| formula | space group | case | method | remark | theoretical band gap [eV] | experiment |
|---|---|---|---|---|---|---|
| In2AlPSb2 | I-4m2 | (100) surface, 4.4 Å film | DFT (PBEsol) | - | 0.87 | - |
| Ir4Rh5Ni | P4/mmm | (110) surface, 7.6 Å film | DFT (r2SCAN) | - | 0.00 | - |
| Cs$_{2}$SnBr$_{2}$I$_{2}$ | #139 | - | B1WC | - | 1.88 | - |
| Rh$_{3}$NiB$_{2}$ | #12 | (100) slab, 10.9 Å film | r2SCAN+rVV10 | - | 0.00 | - |
| V$_{2}$GaC MAX phase | - | (10-10) slab, 12.6 Å film | hybrid DFT (HSE06) | - | 0.00 | - |
| Sc$_{5}$SnBi$_{4}$ | #87 | - | hybrid DFT (HSE06) | - | 0.00 | - |
| IrSnSe4 | C2/m | - | v2-sregTM | - | 0.00 | - |
| KFeCl$_{4}$ (potassium tetrachloridoferrate(III)) | #14 | (001) slab, 9.7 Å film | HSEsol | - | 3.50 | - |
| ordered Zn$_{0.8}$Hg$_{0.2}$Se$_{0.2}$Te$_{0.8}$ | #8 | - | DFT (PBEsol) | doubtful: the gap is so narrow that the bands may be crossed or inverted | 0.05 | - |
| PbCuF4 | C2/m | (010) surface, 5.7 Å film | hybrid DFT (HSE06) | doubtful: the cells may differ in a second way, such as a distortion that only some of them made, so their differences needn't come from the stated change | 4.19 | - |
| SnSe3 | P21/m | - | hybrid DFT (HSE06) | - | 0.00 | - |
| FeSb$_{2}$ (iron diantimonide) | #58 | (001) slab, 4.7 Å film | DFT (r2SCAN) | - | 0.00 | bulk FeSb2 (Pnnm): band gap 0.05 eV |